At the HSE06 hybrid DFT level, LaB₃O₆(110) surface (space group C2/c) (O-terminated, with O and B beneath, from the bulk band edges) shows an ionization potential of 8.53 eV. At the r2SCAN meta-GGA level, KSm(SO₄)₂·H₂O(110) surface (space group P2₁/c) (O-terminated, with KO and KH beneath, from the bulk band edges) (remark: 4f levels left out) shows an ionization potential of 7.40 eV.